Simulation summary

Task: estimate the r²SCAN result for HfZr5N5 (space group C2/m, monoclinic).
Answer: G-modulus 123 GPa, elastic modulus (E) 315 GPa, Poisson's coefficient ν 0.28, density 8.13 g/cm^3, hydrostatic bulk modulus 233 GPa and universal anisotropy index A^U 0.05

Q: What does r2SCAN+U give for ZnNi9O10 (space group P-1, triclinic)?
A: The G-modulus is 104 GPa, the elastic modulus (E) is 267 GPa, the Poisson's coefficient ν is 0.29, the density is 6.80 g/cm^3, the hydrostatic bulk modulus is 211 GPa and the universal anisotropy index A^U is 0.11.

Task: estimate the r²SCAN result for Ba2AuZn3 (space group Fmmm, orthorhombic).
Answer: G-modulus 10.3 GPa, elastic modulus (E) 28.4 GPa, Poisson's coefficient ν 0.37, density 6.59 g/cm^3, hydrostatic bulk modulus 36.2 GPa and universal anisotropy index A^U 0.38

Q: What does r²SCAN give for Ba2PdPtIn4 (space group Amm2, orthorhombic)?
A: The G-modulus is 23.2 GPa, the elastic modulus (E) is 59.8 GPa, the Poisson's coefficient ν is 0.29, the density is 7.90 g/cm^3, the hydrostatic bulk modulus is 43.7 GPa and the universal anisotropy index A^U is 0.98.

Q: What does r²SCAN give for NbAuZn (space group I4mm, tetragonal)?
A: The G-modulus is 66.0 GPa, the elastic modulus (E) is 174 GPa, the Poisson's coefficient ν is 0.32, the density is 12.1 g/cm^3, the hydrostatic bulk modulus is 162 GPa and the universal anisotropy index A^U is 0.66.

Q: What does r²SCAN give for Ba6PtAg (space group P-31c, trigonal)?
A: The G-modulus is 6.4 GPa, the elastic modulus (E) is 16.5 GPa, the Poisson's coefficient ν is 0.28, the density is 4.40 g/cm^3, the hydrostatic bulk modulus is 12.7 GPa and the universal anisotropy index A^U is 0.54.

Task: estimate the r²SCAN result for V4MoCr5 (space group P4/mmm, tetragonal).
Answer: G-modulus 68.2 GPa, elastic modulus (E) 177 GPa, Poisson's coefficient ν 0.30, density 7.19 g/cm^3, hydrostatic bulk modulus 148 GPa and universal anisotropy index A^U 1.0

Task: estimate the r²SCAN result for HoPd2Ge2 (space group I4/mmm, tetragonal).
Answer: G-modulus 37.7 GPa, elastic modulus (E) 103 GPa, Poisson's coefficient ν 0.36, density 9.65 g/cm^3, hydrostatic bulk modulus 124 GPa and universal anisotropy index A^U 0.32

Task: estimate the r²SCAN result for TiPd2Pt9 (space group P4/mmm).
Answer: G-modulus 79.5 GPa, elastic modulus (E) 216 GPa, Poisson's coefficient ν 0.36, density 18.5 g/cm^3, hydrostatic bulk modulus 251 GPa and universal anisotropy index A^U 0.26

Q: What does r²SCAN give for Sc4SiTe2Se (space group P2/m, monoclinic)?
A: The G-modulus is 48.2 GPa, the elastic modulus (E) is 119 GPa, the Poisson's coefficient ν is 0.23, the density is 4.90 g/cm^3, the hydrostatic bulk modulus is 74.0 GPa and the universal anisotropy index A^U is 0.49.

In the lab, CaF2 (Fm-3m) shows a shear modulus of 42 GPa (polycrystal), a Young's modulus of 111 GPa (polycrystal, conventional grain size), a Poisson's ratio of 0.28 (fluorite), a density of 3.18 g/cm³ (natural) and a bulk modulus of 86 GPa (fluorite, equation of state).
Task: estimate the r²SCAN result for calcium fluoride (space group Fm-3m, cubic).
Answer: G-modulus 44.3 GPa, elastic modulus (E) 114 GPa, Poisson's coefficient ν 0.29, density 3.22 g/cm^3, hydrostatic bulk modulus 89.7 GPa and universal anisotropy index A^U 0.38

Q: What does r2SCAN+rVV10 give for C16H14CaN2O4 (space group C2/c)?
A: The G-modulus is 6.2 GPa, the elastic modulus (E) is 16.6 GPa, the Poisson's coefficient ν is 0.35, the density is 1.59 g/cm^3, the hydrostatic bulk modulus is 16.7 GPa and the universal anisotropy index A^U is 6.0.

Task: estimate the r²SCAN result for Ti3VIr2 (space group P-3m1, trigonal).
Answer: G-modulus 91.5 GPa, elastic modulus (E) 239 GPa, Poisson's coefficient ν 0.31, density 10.9 g/cm^3, hydrostatic bulk modulus 206 GPa and universal anisotropy index A^U 0.02

Task: estimate the r²SCAN result for V2Cr6Mn (space group C2/m).
Answer: G-modulus 97.5 GPa, elastic modulus (E) 227 GPa, Poisson's coefficient ν 0.16, density 6.65 g/cm^3, hydrostatic bulk modulus 112 GPa and universal anisotropy index A^U 0.26

Q: What does r²SCAN give for perovskite HoGaO3?
A: The G-modulus is 96.4 GPa, the elastic modulus (E) is 250 GPa, the Poisson's coefficient ν is 0.30, the density is 8.66 g/cm^3, the hydrostatic bulk modulus is 206 GPa and the universal anisotropy index A^U is 0.17.

Task: estimate the r²SCAN result for CeFe2Si2 (space group I4/mmm, tetragonal).
Answer: G-modulus 68.4 GPa, elastic modulus (E) 171 GPa, Poisson's coefficient ν 0.25, density 6.22 g/cm^3, hydrostatic bulk modulus 116 GPa and universal anisotropy index A^U 0.33